Simulation summary

UCoP2 (P4/nmm), (100) surface, 7.3 Å film; SCAN+rVV10 (remark: doubtful: it includes the strain energy of another functional's geometry); surface energy: 1.86 J m⁻²
La3RuSn (P21/m), (010) surface, 10.9 Å film; vdW-DF-C09 (remark: doubtful: it includes the strain energy of another functional's geometry); surface energy: 1.37 J m⁻²
Y2Pd6B (R-3m), (0001) surface, film thickness 13.9 Å; r2SCAN meta-GGA; surface energy: 1.36 J m⁻²
CsK2OsO4 (I-4m2), (100) surface, film thickness 9.6 Å; r2SCAN meta-GGA; surface energy: 0.40 J m⁻²
Fe2Ir3 (R-3m), (10-11) surface, film thickness 9.2 Å; DFT (PBEsol); surface energy: 3.04 J m⁻²
Ba4As2O (I4mm), (100) surface, film thickness 12.6 Å; DFT (PBEsol); surface energy: 0.58 J m⁻²
La5As4Bi (I4/mmm), (110) surface, film thickness 6.2 Å; HSE06 hybrid DFT (remark: doubtful: it includes the strain energy of another functional's geometry); surface energy: 0.54 J m⁻²
Be2ZnSe3 (Cc), (010) surface, film thickness 5.6 Å; optB86b-vdW (remark: doubtful: it includes the strain energy of another functional's geometry); surface energy: 0.66 J m⁻²
BeCdSe2 (Pmc21), (010) surface, film thickness 13.9 Å; PET-OMat-S (machine-learned potential); surface energy: 0.34 J m⁻²
Co6Ga5Ge (Cmmm), (010) surface, 18.1 Å film; r2SCAN meta-GGA (remark: doubtful); surface energy: 1.52 J m⁻²
SrNiCu2 (R3m), (11-20) surface, 4.1 Å film; PET-OMat-S (machine-learned potential); surface energy: 1.04 J m⁻²
Y2Cu2O5 (C2/m), (100) surface, 22.9 Å film; OFR2 (remark: doubtful: it includes the strain energy of another functional's geometry); surface energy: 0.78 J m⁻²